First-principles data

A 2D sheet of CrI3 (chromium(III) iodide) was studied in mBEEF, where its ionization potential equals 6.39 eV. Within HLE17, a 2D sheet of Zr2Hf3S9Te (remark: doubtful) is found to have an ionization potential of 6.56 eV. Within GGA-PBEsol, the (010) surface plane of monoclinic Ca2AlNbO6 (calcium aluminum niobium oxide) [P21/c, #14] (10.8-Å-thick slab) is found to have an ionization potential of 5.98 eV. Within HSEsol, the (100) surface plane of orthorhombic LiGdO2 (lithium gadolinium oxide) [Pnma, #62] (11.3-Å-thick slab) is found to have an ionization potential of 6.71 eV. The (110) surface of La2NSeF [C2/m] (11.4 Å film) was studied in DFT-LDA, where its ionization potential equals 4.71 eV. The (11-20) surface plane of trigonal intermetallic Li2BaSrBi2 [P-3m1, #164] (7.4-Å-thick slab) was studied in r²SCAN, where its ionization potential equals 3.60 eV. The (010) surface plane of orthorhombic Cs2TlAs (cesium thallium arsenide) [Amm2, #38] (5.6-Å-thick slab) was studied in HLE16, where its ionization potential equals 1.86 eV. Within r²SCAN-L, the (001) surface of LuAlO3 [Pnma] (5.1 Å film) is found to have an ionization potential of 5.69 eV. Within vdW-DF2, the (110) surface plane of orthorhombic Zn3S2Se [Cmc21, #36] (3.8-Å-thick slab) is found to have an ionization potential of 6.44 eV. Within r²SCAN, the (101) surface of MnFe2F8 [I-42m] (13.0 Å film) (remark: not the ground state) is found to have an ionization potential of 7.50 eV. Within HSE12, the (11-20) surface plane of hexagonal KVSe2 (potassium vanadium selenide) [P63/mmc, #194] (3.5-Å-thick slab) (remark: doubtful: the cells may differ in a second way, such as a distortion that only some of them made, so their differences needn't come from the stated change) is found to have an ionization potential of 4.75 eV. The (001) surface of Cs2PaF7 [C2/c] (3.5 Å film) was studied in HISS, where its ionization potential equals 9.88 eV. The (001) surface of CrSbS3 [Pnma] (18.8 Å film) was studied in HSE12, where its ionization potential equals 5.99 eV. A 2D sheet of orthorhombic TlF (thallium(I) fluoride) [Pbcm, #57] (2L) was studied in HSE06@PBE, where its ionization potential equals 6.40 eV. The (010) surface plane of orthorhombic Cr2O3 (chromium(III) oxide) [Immm, #71] (5.8-Å-thick slab) was studied in PBEsol+U (remark: not the ground state), where its ionization potential equals 4.55 eV. Within r²SCAN, the (001) surface plane of monoclinic SrLa2SnO6 (strontium lanthanum tin oxide) [P21/c, #14] (6.0-Å-thick slab) is found to have an ionization potential of 5.49 eV.